Simulation summary

Calculations on gaseous NEtMe (name: ethylmethylaminyl radical) with binary-encounter-Bethe (BEB) theory on Hartree-Fock orbitals with an ωB97M-V threshold (remark: not checked against measurements) yield a Maxwellian electron-impact ionization rate coefficient at Te = 2 eV of 1.7e-16 m³/s.
With r2SCAN+rVV10, we obtain for ZrO2:(La,Nb) in the polar Pca2₁ phase, on 6.25% and 6.25% of cation sites respectively ((001)-oriented film at 0% epitaxial strain, biaxial, one Zr28La2Nb2O64 special quasirandom structure, uniform switching through the t-phase) (remark: not checked against measurements) an energy barrier for polarization reversal of 24.0 meV per formula unit, an energy difference between the reversed and initial states at fixed dopant positions of -6.1 meV per formula unit and a spontaneous polarization Ps (half the switched charge along c) of 50.8 μC cm⁻².
Calculations on a Cl atom (bonded to W, and to 2 Rh of the surface; one of 2 alike) of intact adsorbed WCl5 on bare Rh(111) (coverage 1.01 per nm²) with r2SCAN+rVV10 (remark: includes a rearrangement of the slab; may be in another magnetic state; at best metastable, as a reacted form is lower) yield a Cl–W bond length of 2.55 Å, a distance from Cl to the nearest surface Rh atom of 2.43 Å, a longest Cl–Rh bond length to the surface of 2.61 Å and a height relative to the topmost heavy atom of the surface before adsorption of 2.1 Å.
With harmonic transition-state theory on optB88-vdW//rev-vdW-DF2, we obtain for the dissociation of adsorbed RhCl(CO)2 into adsorbed Rh(CO)2 and adsorbed Cl on the Si-terminated (011) surface of MnP-type RhSi (b < a < c setting) precovered with 12.6 H per nm² (1.58 nm² surface supercell) (remark: the same calculation in rev-vdW-DF2 missed its lab check on clean surfaces' barriers; the layer rearranges into a higher form than its reference, and a lower one may exist; it may split as it lands; may be too fast, as any rise to the separated fragments isn't counted) a log10 of the forward rate coefficient in s⁻¹ at 200 °C of 9.0, a log10 of the forward rate coefficient in s⁻¹ at 300 °C of 9.5 and a log10 of the forward rate coefficient in s⁻¹ at 400 °C of 10.0.
With DD-PBE0 on HSE06 geometries, we obtain for vanadium (V, which isn't a vacancy) on In's site in bixbyite In2O3 in Ia-3 (charge 0, spin 1, on the In site with 6 O at a mean 2.19 Å, about C2 symmetry, nucleus: In with 6 O at 2.14 to 2.23 Å, 3.33 Å from the atom with the most spin, mean of 2 alike) (remark: the sign means little, as η is near 1) an indium-115 quadrupole coupling constant eQV_zz/h of 95.9 MHz.
With r2SCAN, we obtain for one Br atom captured by the Al monovacancy in PtAl2 in Fm-3m, No. 225 (bromine with 4 Pt and 6 Al in its coordination shell) (remark: rough, from a coarse k-mesh) a relaxation volume of 10.4 Å3.
With r2SCAN+rVV10, we obtain for an O atom (in C4H11O3Si; bonded to C and Si, and to Hf of the surface; one of 2 alike) of the adsorbed product of the step O-Si(OEt)3* + H2O → O-Si(OH)(OEt)2* + EtOH (earlier: Si(OEt)4 binds at O-H and loses OEt as EtOH) on hydroxylated (-111) face of monoclinic-phase HfO2 bearing 2.3 terminal and 2.3 bridging OH groups per square nanometer (adsorbate coverage of 0.76 per nm²) (remark: the product may have lower forms) an O–C bond length of 1.45 Å, an O–Si bond length of 1.72 Å, a bond length between adsorbate O and surface Hf of 2.25 Å and a height relative to the topmost heavy atom of the surface before adsorption of 0.3 Å.
With rev-vdW-DF2, we obtain for Mg_4 on clean Ge(100)-p(2×2) with buckled dimers (adsorbed without reacting with the surface) (remark: the same calculation in r2SCAN+rVV10 missed its lab check; an atom lies within the surface; may include a change of the surface itself; the flat form isn't level) an energy of the heaped or upright form relative to the flat-lying form of 0.71 eV.
Calculations on InGaZnO4 (R3m) with [Tl_Zn] = 7.7×10²⁰ cm⁻³ (6.25% of all Zn sites) (ordered uncharged dopants in a crystal with separate gallium and zinc layers, r2SCAN-optimized lattice of the undoped material, spin-orbit effects ignored) with r2SCAN (remark: the same calculation in HSE06 missed its lab check; the Fermi level is uncertain) yield a Fermi level position with respect to the valence band edge (EF − Ev) of 2.485 eV and an increase in the optical absorption threshold energy of 0.745 eV.
With HSE06 ΔSCF on r2SCAN+rVV10 geometries, we obtain for a surface Zn atom (bonded to 4 O; 1.2 Å below the adsorbate-free surface's top heavy atom; one of 3 alike) beside the adsorbed product of the step O-H* + InMe2(dmp) → O-InMe(dmp)* + CH4 (dmp = 3-dimethylaminopropyl) on hydroxylated wurtzite ZnO(0001) with a bridging OH density of 5.6 × 10¹⁴ cm⁻² (adsorbate coverage of 0.92 per nm²) (remark: its lab check passed, but had no case like this; the slab has an unscreened polarization field; the slab's own field lowers the top's lines by roughly 0.2 eV against the substrate's; its calibration, in a metal, may not carry over; the product may have lower forms) a binding energy Eb of the zinc 2p3/2 level with respect to the vacuum level of the surface without adsorbates (calibrated to one measured line) of 1024.75 eV.
Calculations on intact adsorbed MeSO3H on clean W(110) (adsorbate coverage of 0.88 per nm²) with r2SCAN on r2SCAN+rVV10 geometries (remark: at best metastable, as a reacted form is lower) yield a work function with the adsorbate present of 4.63 eV.
With r2SCAN, we obtain for Ce_Al in MgAl2O4 spinel in Fd-3m, No. 227 a net atomic charge of Ce from Bader analysis, defect charge state +1 of 2.31 e, a net atomic charge of Ce from Bader analysis, defect charge state 0 of 1.99 e and a net atomic charge of Ce from Bader analysis, defect charge state -1 of 1.55 e.
Calculations on an O atom (bonded to 3 Ga; 2.85 Å from the defect) at an O vacancy holding two H (charge +2; as one H on metal and a hydroxyl; the missing O was bonded to 3 Ga; nearest metals Ga at 1.8 Å, Ga at 1.8 Å, Ga at 2.5 Å, Ga at 3.3 Å and Ga at 3.4 Å) in amorphous Ga-Zn oxide (Ga:Zn = 5:1) with LAK on r2SCAN geometries (remark: such values missed their lab check; a learned potential made the glass) yield a NQCC C_Q for ¹⁷O of 4.19 MHz.
With HSE06, we obtain for Cl diffusing interstitially in zinc-blende GaP in F-43m, No. 216 (path: the lowest for long-range travel, charge -1) (remark: not checked against measurements) a migration energy barrier of 0.67 eV.
Calculations on FeAl in Pm-3m, No. 221 (under uniaxial tension along [111], all other stress components relaxed) with r2SCAN (remark: a lower, probably false magnetic state was set aside; run without spin, though a magnetic state lies lower at the highest stress) yield a true axial stress σt under 15% tensile strain of 29.4 GPa.
With transition-state theory on r2SCAN+rVV10, we obtain for a single Ir adatom on Au(111) under 1.5% of biaxial tension (remark: not checked against measurements; functionals disagree on its spin; only a scale, as the barrier is under 3 kT) a rate constant k_hop(250 °C) per path, easiest direction of 1.8e+11 s⁻¹ and a rate constant k_hop(400 °C) per path, easiest direction of 3.2e+11 s⁻¹.